First-principles data

| formula | space group | system | method | remark | surface formation energy [J/m²] |
|---|---|---|---|---|---|
| ordered RbCl0.8I0.2 | C2/m | (100) facet, t_film = 13.6 Å | vdW-DF2 | - | 0.30 |
| GaPt2CaSi | P4/nmm | (100) facet, t_film = 6.2 Å | r²SCAN | - | 1.10 |
| IrRuBaGe2 | I-4m2 | (100) facet, t_film = 17.1 Å | BLYP | doubtful: it includes the strain energy of another functional's geometry | 0.94 |
| Cu3Ag2 | P4/nmm | (110) facet, t_film = 8.1 Å | EAM (force field) | - | 1.10 |
| ZnNiIrBa | R3m | (11-20) facet, t_film = 6.4 Å | r²SCAN | doubtful: the cells may differ in a second way, such as a distortion that only some of them made, so their differences needn't come from the stated change | 1.07 |
| CuAu5 | P4/mmm | (110) facet, t_film = 8.1 Å | OFR2 | doubtful: it includes the strain energy of another functional's geometry | 1.22 |
| NaPoSe2 | I41/amd | (101) surface, 5.3 Å film | HSE06 | doubtful: it includes the strain energy of another functional's geometry | 0.27 |
| Hf2CN | P4/nmm | (110) facet, t_film = 4.6 Å | r2SCAN+SOC | doubtful: it includes the strain energy of another functional's geometry | 1.89 |
| AlAgYLa | F-43m | (110) facet, t_film = 7.8 Å | PET-OMAD-S (machine-learned potential) | doubtful: the cell's symmetry or starting geometry may have kept it from a lower structure | 0.86 |
| CoPt3Cu2 | Pmm2 | (110) surface, 4.3 Å film | HSE06 | doubtful: it includes the strain energy of another functional's geometry | 1.50 |
| LaPdSi | P63/mmc | (11-20) surface, 4.2 Å film | PET-OMat-S (machine-learned potential) | - | 1.18 |
| Ga2CuPd3 | P4/mmm | (110) facet, t_film = 8.8 Å | PBEsol | - | 1.13 |